Simulation summary

CaCrMnP2 (space group I-4m2) by vdW-DF2 → DOS near E_F (about ±0.2 eV) 0.502 states/eV per atom, spin polarization near the Fermi level -1.16 %, maximum local spin moment 1.728 μ_B
ilmenite-type ZnSiO3 by LAK → theoretical bandgap 4.7 eV
Na3Ca3P2Sb (space group P-62m) by MACE-MPA-0 (machine-learned potential) → formation energy per atom -0.8 eV atom⁻¹
Ge6SiC (space group P3m1) by HISS → volume per atom 19 A^3/atom
ZrRhCuSi2 (space group I-4m2) by PET-OMat-S (machine-learned potential) → modulus of rigidity (Hill average) 61.95 GPa, Young's modulus (Voigt–Reuss–Hill average) 164.9 GPa, C11 206.7 GPa, C12 130.0 GPa, C13 134.6 GPa, C33 269.7 GPa
KRhS2 (space group P-3m1) by r2SCANh → theoretical bandgap 2.1 eV
Mg3Y6Cu2Ni (space group Cmmm) by PBEsol (remark: without LO-TO splitting) → highest Γ-point phonon frequency 222 cm^-1
Hf2PtSSe5 (space group P3m1) by rVV10 → modulus of rigidity (Hill average) 24.01 GPa, Young's modulus (Voigt–Reuss–Hill average) 59.75 GPa, C11 123.5 GPa, C12 30.38 GPa, C13 15.35 GPa
AgInAu (space group Ima2) by r²SCAN → DOS near E_F (about ±0.2 eV) 0.261 states/eV per atom, directionally averaged bare plasma frequency 6.716 eV, ρ_0λ averaged over transport directions 12.69 10⁻¹⁶ Ω m²
Mg2ZnPb3Se3Te3 (space group P31m) by HISS → effective mass of electrons 0.21 m0
ordered W0.75Mo0.25S0.5Se1.5 (space group P3m1) by GFN1-xTB (tight binding) (remark: doubtful: it relaxed to a cell whose proportions differ from the given one's by over 8%) → lowest zone-center optical phonon frequency (negative if imaginary) 15.42 cm^-1
ZrIr2SSe5 (space group Cm), under 1.5 GPa pressure by HSE06 → theoretical bandgap 0.0 eV
MgCdZn4Te6 (space group P3m1) by PET-OMAD-S (machine-learned potential) → volume per atom 30 A^3/atom
ordered Ba0.5Ca0.5F2 (space group Cmcm) by PBEsol → volume per atom 19 A^3/atom
ordered SnS0.4Se0.4Te0.2 (space group R3m) by PBEsol → theoretical bandgap 0.0 eV
Sn2PbSi (space group C2), at the lattice parameters of Sn2GeSi by PBEsol (remark: without LO-TO splitting) → highest Γ-point phonon frequency 495 cm^-1